First-principles data

rev-vdW-DF2 predicts that Si2Cl6/C49-TiSi2(021) (Si-terminated, a < c < b) has a Cl–Si bond length in the adsorbate of 2.05 Å and an internal Si-Si bond length of the adsorbate of 2.37 Å.